DFT results

[r²SCAN+rVV10//rev-vdW-DF2] Co(CO)₄* dissociation into Co(CO)₃* and CO* on the Al/Co-terminated CoAl(110) surface (remark: this method puts whole depositions too far uphill; the slab's lower magnetic state isn't used): reaction energy at infinite separation of the adsorbed species = -0.96 eV
[RPBE//rev-vdW-DF2] the reaction CHCCCH* → CHCCC* + H* on Ru(10-15) (remark: not checked against measurements): reaction energy at infinite separation of the adsorbed species = 0.04 eV
[rev-vdW-DF2//r²SCAN+rVV10] OH-terminated amorphous SiO₂ (4.1 OH nm⁻²), reaction [C5H9O2]* + Mo(CO)6 → [C5H9O2]Mo(CO)5* + CO at a full inhibitor layer of pivalic acid (bound by tBuCOOH + OH* → C5H9O2* + H2O; 2.8 per nm²), less one molecule per cell,, 1.45 nm² cell (remark: not checked against measurements; one patch of a glass that a learned potential made; the separated products may be too high; the slab has a lower form): reaction energy from the separated reactants to the separated products = 0.56 eV
[r²SCAN+rVV10//rev-vdW-DF2] *CH₃Cl → *CH₃ + *Cl on the N/Ti-terminated TiN(100) facet (remark: not checked against measurements): reaction energy at infinite separation of the adsorbed species = -1.83 eV
[r²SCAN+rVV10//rev-vdW-DF2] C₂H₅(ads) → C₂H₄(ads) + H(ads) on the Mo(111) surface (remark: not checked against measurements): reaction energy at infinite separation of the adsorbed species = -0.41 eV
[r²SCAN+rVV10//rev-vdW-DF2] CHCHCHC(ads) → CCHCHC(ads) + H(ads) on the Ir(111) surface (remark: not checked against measurements): reaction energy at infinite separation of the adsorbed species = -0.36 eV
[RPBE//rev-vdW-DF2] CH₃CH* + O* → CH₃C* + OH* on Rh(111) (remark: not checked against measurements): reaction energy at infinite separation of the adsorbed species = -0.45 eV
[RPBE//rev-vdW-DF2] reaction H2* + Br* → HBr* + H* on Si-terminated C49-TiSi2(021) (axes a < c < b) (remark: not checked against measurements): reaction energy at infinite separation of the adsorbed species = 0.85 eV
[r²SCAN+rVV10//rev-vdW-DF2] elementary step *AlH(N(CH₃)₂) → *Al(N(CH₃)₂) + *H on the Al/Sc termination of Al₃Sc(111) (remark: this method puts whole depositions too far uphill): reaction energy at infinite separation of the adsorbed species = -0.05 eV
[r²SCAN+rVV10//rev-vdW-DF2] CCHCHC* + O* → CCHCC* + OH* on W(110) (remark: not checked against measurements): reaction energy at infinite separation of the adsorbed species = 1.30 eV
[rev-vdW-DF2] elementary step AlH(CH₃)₂F* + * → AlH(CH₃)₂* + F* on Al₃Ti(110) with Al termination (remark: this method puts whole depositions too far uphill): reaction energy at infinite separation of the adsorbed species = 0.33 eV
[rev-vdW-DF2//r²SCAN+rVV10] OH-terminated amorphous HfO₂ (6.7 OH nm⁻²), reaction [C5H7O2]* + HfCp2Me2 → Me* + [C5H7O2]Hf(C5H5)2Me* (HfCp2Me2 = bis(cyclopentadienyl)dimethylhafnium) at a full inhibitor layer of acetylacetone (enol) (bound by Hacac + OH* → C5H7O2* + H2O; 3.3 per nm²), less one molecule per cell,, 1.19 nm² cell (remark: not checked against measurements; a product has no bond to the surface, and might desorb; one patch of a glass that a learned potential made): reaction energy from the separated reactants to the adsorbed products = 0.13 eV
[rev-vdW-DF2] reaction Ta((CH3)3CN)(N(CH3)2)3(NH)* → Ta((CH3)3CN)(HN(CH3)2)(N(CH3)2)2N* on N-terminated ε-TaN(10-11) (remark: this method puts whole depositions too far uphill): reaction energy at infinite separation of the adsorbed species = 0.13 eV
[r²SCAN+rVV10//rev-vdW-DF2] *Al(C₂H₅)F → *Al(C₂H₅) + *F on the Al/Rh-terminated RhAl(110) facet (remark: this method puts whole depositions too far uphill): reaction energy at infinite separation of the adsorbed species = 0.74 eV
[r²SCAN+rVV10] bare Pt(111), reaction [C2H5O]* + Ru(tmm)(CO)3 → [C2H5O]Ru(tmm)(CO)2* + CO (Ru(tmm)(CO)3 = tricarbonyl(trimethylenemethane)ruthenium) at a full inhibitor layer of ethanol (bound by EtOH → C2H5O* + ½ H2; 4.2 per nm²), 1.67 nm² cell (remark: not checked against measurements; the reference layer relaxed to a lower form): reaction energy from the separated reactants to the adsorbed products = 0.87 eV, reaction energy from the separated reactants to the separated products = 1.10 eV
[RPBE//rev-vdW-DF2] the reaction RuF4* → RuF3* + F* on Al-terminated RuAl(100) precovered with 4.7 I per nm², 1.07 nm² cell (remark: this method puts whole depositions too far uphill): reaction energy at infinite separation of the adsorbed species = -1.04 eV